Q: What does r2SCAN+rVV10 give for TlNdS$_{2}$ [Fd$\bar{3}$m, cubic]?
A: The lowest optical vibration is 37 cm⁻¹, the lowest polar vibration is 37 cm⁻¹ and the width of negative permittivity between 30 and 330 cm⁻¹ is 111 cm⁻¹.

Q: What does r2SCAN+rVV10 give for BiSeBr [Pnma]?
A: The lowest optical vibration is 23 cm⁻¹ and the highest vibration at Γ, with the longitudinal shift is 188 cm⁻¹.